Bi2MnTiO6 (space group R3) (at 300 K) was studied in r²SCAN+U, where its 50% quantile of the κ_L-weighted phonon frequency distribution for a 100 nm grain size equals 49 1/cm and its 90% quantile of the κ_L-weighted phonon frequency distribution for a 100 nm grain size equals 211 1/cm. Fe2(SeO3)3 (space group P63/m, no. 176) (at T = 600 K) was studied in r²SCAN+U, where its 50% quantile of the κ_L-weighted phonon frequency distribution for a 100 nm grain size equals 45 1/cm and its 90% quantile of the κ_L-weighted phonon frequency distribution for a 100 nm grain size equals 156 1/cm. Within DFT-r2SCAN, Ca2CuRh3O8 (space group Cm, no. 8) (at T = 300 K) is found to have a 50% quantile of the κ_L-weighted phonon frequency distribution for a 100 nm grain size of 78 1/cm and a 90% quantile of the κ_L-weighted phonon frequency distribution for a 100 nm grain size of 220 1/cm. Within r²SCAN+U, Fe2BP3O12 (space group P63/m, no. 176) (at T = 600 K) is found to have a 50% quantile of the κ_L-weighted phonon frequency distribution for a 100 nm grain size of 69 1/cm and a 90% quantile of the κ_L-weighted phonon frequency distribution for a 100 nm grain size of 263 1/cm. Within r²SCAN+rVV10, ScSbSe3 (space group P21/m, no. 11) (at T = 600 K) is found to have a 50% quantile of the κ_L-weighted phonon frequency distribution for a 100 nm grain size of 42 1/cm and a 90% quantile of the κ_L-weighted phonon frequency distribution for a 100 nm grain size of 108 1/cm. TiSe5 (space group Cmcm, no. 63) (at T = 600 K) was studied in r²SCAN+rVV10, where its 50% quantile of the κ_L-weighted phonon frequency distribution for a 100 nm grain size equals 57 1/cm and its 90% quantile of the κ_L-weighted phonon frequency distribution for a 100 nm grain size equals 123 1/cm. Within r²SCAN+rVV10, Ga2Te2S (space group Cc, no. 9) (at T = 600 K) is found to have a 50% quantile of the κ_L-weighted phonon frequency distribution for a 100 nm grain size of 38 1/cm and a 90% quantile of the κ_L-weighted phonon frequency distribution for a 100 nm grain size of 72 1/cm. ZnCN2 (space group R-3m) (at 300 K) was studied in DFT-r2SCAN, where its 50% quantile of the κ_L-weighted phonon frequency distribution for a 100 nm grain size equals 99 1/cm and its 90% quantile of the κ_L-weighted phonon frequency distribution for a 100 nm grain size equals 256 1/cm. Within r²SCAN+rVV10, SrUP2S8 (space group P42/mbc, no. 135) (at T = 600 K) is found to have a 50% quantile of the κ_L-weighted phonon frequency distribution for a 100 nm grain size of 33 1/cm and a 90% quantile of the κ_L-weighted phonon frequency distribution for a 100 nm grain size of 76 1/cm. Cu2HgGeSe2S2 (space group C2, no. 5) (at T = 300 K) was studied in DFT-r2SCAN, where its 50% quantile of the κ_L-weighted phonon frequency distribution for a 100 nm grain size equals 32 1/cm and its 90% quantile of the κ_L-weighted phonon frequency distribution for a 100 nm grain size equals 90 1/cm. MgMnF4 (space group P21/c, no. 14) (at T = 300 K) was studied in r²SCAN+U, where its 50% quantile of the κ_L-weighted phonon frequency distribution for a 100 nm grain size equals 101 1/cm and its 90% quantile of the κ_L-weighted phonon frequency distribution for a 100 nm grain size equals 269 1/cm. ZnGa2S4 (space group P-42m, no. 111) (at T = 300 K) was studied in DFT-r2SCAN, where its 50% quantile of the κ_L-weighted phonon frequency distribution for a 100 nm grain size equals 73 1/cm and its 90% quantile of the κ_L-weighted phonon frequency distribution for a 100 nm grain size equals 126 1/cm. NaScGe2O6 (space group C2/c) (at 600 K) was studied in DFT-r2SCAN, where its 50% quantile of the κ_L-weighted phonon frequency distribution for a 100 nm grain size equals 73 1/cm and its 90% quantile of the κ_L-weighted phonon frequency distribution for a 100 nm grain size equals 400 1/cm. Bi3ScS6 (space group P21/m, no. 11) (at T = 300 K) was studied in r²SCAN+rVV10, where its 50% quantile of the κ_L-weighted phonon frequency distribution for a 100 nm grain size equals 44 1/cm and its 90% quantile of the κ_L-weighted phonon frequency distribution for a 100 nm grain size equals 167 1/cm. Within r²SCAN+U, AgNiIrF6 (space group P-31c, no. 163) (at T = 600 K) is found to have a 50% quantile of the κ_L-weighted phonon frequency distribution for a 100 nm grain size of 48 1/cm and a 90% quantile of the κ_L-weighted phonon frequency distribution for a 100 nm grain size of 151 1/cm. Within r²SCAN+U, NiGeO3 (space group R-3, no. 148) (at T = 300 K) is found to have a 50% quantile of the κ_L-weighted phonon frequency distribution for a 100 nm grain size of 120 1/cm and a 90% quantile of the κ_L-weighted phonon frequency distribution for a 100 nm grain size of 251 1/cm.